Computed values

crystal, space group, method, remark, electronic permittivity, refractive index, birefringence, reflectance below the gap, electronic polarisability [Å³ per formula unit], highest polar longitudinal frequency [cm-1]
Li2O2, Immm, r2SCAN meta-GGA, has imaginary modes, 2.61, 1.62, 0.232, 0.055, 2.81, 692